Calculated properties

| Compound | Symmetry | Method | Remark | Total magnetic moment per atom [μ_B/atom] |
|---|---|---|---|---|
| W-Fe-Bi compound WFeBi2 | P4/nmm, No. 129 | r2SCAN+rVV10 | the magnetic order is undecided | 0.68 |
| mercury rhenium chloride HgReCl6 | P3112, No. 151 | r2SCAN+rVV10 | - | 0.00 |
| zirconium platinum boride Zr3PtB3 | Cmcm, No. 63 | r²SCAN | the magnetic order is undecided | 0.01 |
| bismuth copper oxide Bi2Cu2O5 | Pbcn, No. 60 | r2SCAN+rVV10 | - | 0.00 |
| zinc ruthenium oxide ZnRu2O5 | Cmcm, No. 63 | r²SCAN | - | 0.00 |
| Hf2Ga2N | Pmmn | r²SCAN | - | 0.00 |
| TaAl3Y2Sr2O12 | P1, No. 1 | r²SCAN | - | 0.00 |
| MoO2I2 | C2/c, No. 15 | r2SCAN+D4 | - | 0.00 |
| ordered Ga0.5Al1.5O3 | P-1, No. 2 | r2SCAN+rVV10 | - | 0.00 |
| strontium yttrium gallium telluride SrYGaTe4 | C2/m, No. 12 | r²SCAN | - | 0.00 |
| Al2Sc4FeCu5O13 | P-6m2, No. 187 | r2SCAN+U | - | 0.00 |
| lithium manganese telluride Li2Mn2Te3 | P-3m1, No. 164 | r2SCAN+rVV10 | - | 0.00 |
| Sc2Zn2Ba3As2O5 | I4/mmm, No. 139 | r²SCAN | - | 0.00 |
| iron niobium oxide Fe2Nb4O13 | C2/m, No. 12 | r²SCAN | - | 0.00 |
| ScAs3Se6 | Cm, No. 8 | r2SCAN+rVV10 | - | 0.00 |
| Tb-Sn-Bi compound TbSn3Bi5 | R3m, No. 160 | r2SCAN+rVV10 | 4f moments left out | 0.00 |
| GeTeSe4 | C2/m, No. 12 | r2SCAN+rVV10 | - | 0.00 |
| Cu3Pt2GaIr6S16 | I-42m | HSE | - | 0.00 |
| GaFeNiZnO5 | P3m1, No. 156 | HSE | - | 0.00 |
| Ta-Mn compound TaMn | P4/nmm, No. 129 | r²SCAN | - | 0.00 |
| iron scandium ruthenium oxide FeScRuO5 | P21/c, No. 14 | r2SCAN+U | - | 0.00 |
| ScAl4Bi | I4/mmm | r2SCAN+rVV10 | - | 0.00 |
| magnesium sulfide MgS | I4/mcm, No. 140 | r²SCAN | - | 0.00 |
| NaYV2O6 | Pmc21 | r²SCAN | the magnetic order is undecided | 0.00 |
| scandium indium nitride Sc2InN2 | Pmmn, No. 59 | r²SCAN | - | 0.00 |
| Mg3O2Se | P4/mmm, No. 123 | r2SCAN+rVV10 | - | 0.00 |
| Tb3Cr3Te4 | P4mm | r²SCAN | 4f moments left out; the magnetic order is undecided | 0.42 |
| strontium hafnium tin sulfide SrHfSnS5 | Pbam, No. 55 | r²SCAN | - | 0.00 |
| BeB2C2 | Pmc21, No. 26 | r²SCAN | - | 0.00 |
| copper niobium oxide CuNbO4 | P21/m, No. 11 | r²SCAN | - | 0.33 |
| Co6SiP2 | I4/mmm | r2SCAN+rVV10 | - | 0.00 |
| Cs3BI6 | P3, No. 143 | r²SCAN | - | 0.00 |